DFT results

Task: estimate the DFT-LDA result for BiBaTe2F (C2/m) (remark: doubtful: it includes the strain energy of another functional's geometry).
Answer: formation energy -1.6 eV per atom